formula; symmetry; system; functional; calculated E_gap [eV]
tetragonal MgGeO2; I4mm, #107; -; r²SCAN+D3(BJ); 1.97
rhombohedral BaPdAuGa; R3m, #160; -; r2SCAN; 0.00
tetragonal ordered Sr0.5Ca0.5WO4; I-4, #82; -; LDA; 4.28
BaSrTl4Se4; P2/m; on the lattice of BaSrTl4S4; HSE06; 1.63